Computed values

ZnSnO3 [P2/c], -3% biaxial strain in the (001) plane by MACE-MPA-0+D3(BJ) (machine-learned potential) → ΔE vs. the undeformed cell 15.60 meV/atom, mean in-plane stress σ∥ (positive = tensile) -7.506 GPa
MgHg4S5 [I-4], +3% uniaxial strain along [110], other dimensions held by GGA-PBEsol → ΔE vs. the undeformed cell 5.400 meV/atom, applied uniaxial stress (σ > 0 for tension) 2.362 GPa
monoclinic Pt2PdSi [No. 11] by GGA-PBE → electronic density of states near the Fermi level (within about 0.2 eV) 0.439 states/eV per atom
rhombohedral AgNiAsCl [No. 160] by GGA-PBEsol → electronic density of states near the Fermi level (within about 0.2 eV) 0.659 states/eV per atom, ⟨vF⟩ 2.813 10⁵ m/s